an isolated pair of neutral P and As atoms, lowest electronic state found, relative to the separate atoms / scalar-relativistic PBE0 (remark: not checked against measurements) / pair potential V(r) at r = 0.2 Å: 9351.7 eV / pair potential V(r) at r = 0.25 Å: 5824.8 eV / pair potential V(r) at r = 0.3 Å: 3771.7 eV / pair potential V(r) at r = 0.35 Å: 2550.9 eV / pair potential V(r) at r = 0.4 Å: 1800.6 eV / pair potential V(r) at r = 0.45 Å: 1320.4 eV
an isolated pair of neutral Y and Rh atoms, lowest electronic state found, relative to the separate atoms / scalar-relativistic LDA (remark: not checked against measurements) / pair potential V(r) at r = 0.3 Å: 10457.1 eV / pair potential V(r) at r = 0.35 Å: 7102.3 eV / pair potential V(r) at r = 0.4 Å: 5038.2 eV / pair potential V(r) at r = 0.45 Å: 3534.0 eV / pair potential V(r) at r = 0.5 Å: 2543.2 eV / pair potential V(r) at r = 0.6 Å: 1429.4 eV
an isolated pair of neutral Ti and Ba atoms, lowest electronic state found, relative to the separate atoms / scalar-relativistic PBE0 (remark: not checked against measurements) / pair potential V(r) at r = 2.2 Å: 0.610 eV / pair potential V(r) at r = 2.4 Å: -0.219 eV / pair potential V(r) at r = 2.6 Å: -0.565 eV
isolated neutral N–Rb atom pair, zero of energy at infinitely separated atoms, lowest electronic state obtained / scalar-relativistic ωB97M-V (remark: not checked against measurements) / pair potential V(r) at r = 1 Å: 43.06 eV / pair potential V(r) at r = 1.1 Å: 25.67 eV / pair potential V(r) at r = 1.2 Å: 15.50 eV / pair potential V(r) at r = 1.3 Å: 9.545 eV / pair potential V(r) at r = 1.4 Å: 6.019 eV / pair potential V(r) at r = 1.5 Å: 3.878 eV
isolated neutral Be–Nb atom pair, zero of energy at infinitely separated atoms, lowest electronic state obtained / scalar-relativistic LDA (remark: not checked against measurements) / pair potential V(r) at r = 0.8 Å: 82.47 eV / pair potential V(r) at r = 0.9 Å: 50.42 eV / pair potential V(r) at r = 1 Å: 30.53 eV / pair potential V(r) at r = 1.1 Å: 18.47 eV / pair potential V(r) at r = 1.2 Å: 11.31 eV / pair potential V(r) at r = 1.3 Å: 7.165 eV
isolated neutral Kr–Ag atom pair, zero of energy at infinitely separated atoms, lowest electronic state obtained / scalar-relativistic Hartree-Fock (remark: not checked against measurements) / pair potential V(r) at r = 0.3 Å: 10199.4 eV / pair potential V(r) at r = 0.35 Å: 6906.8 eV / pair potential V(r) at r = 0.4 Å: 4910.6 eV / pair potential V(r) at r = 0.45 Å: 3458.0 eV / pair potential V(r) at r = 0.5 Å: 2483.8 eV / pair potential V(r) at r = 0.6 Å: 1395.2 eV
isolated neutral H–Bi atom pair, zero of energy at infinitely separated atoms, lowest electronic state obtained / scalar-relativistic MP2 (remark: not checked against measurements; lacks spin-orbit coupling, which matters here) / pair potential V(r) at r = 0.5 Å: 151.5 eV / pair potential V(r) at r = 0.6 Å: 87.18 eV / pair potential V(r) at r = 0.7 Å: 52.58 eV / pair potential V(r) at r = 0.8 Å: 32.37 eV / pair potential V(r) at r = 0.9 Å: 19.80 eV / pair potential V(r) at r = 1 Å: 11.71 eV
isolated neutral Ag–Hg atom pair, zero of energy at infinitely separated atoms, lowest electronic state obtained / scalar-relativistic LDA (remark: not checked against measurements) / pair potential V(r) at r = 0.9 Å: 481.6 eV / pair potential V(r) at r = 1 Å: 307.0 eV / pair potential V(r) at r = 1.1 Å: 198.9 eV / pair potential V(r) at r = 1.2 Å: 130.2 eV / pair potential V(r) at r = 1.3 Å: 85.48 eV / pair potential V(r) at r = 1.4 Å: 56.24 eV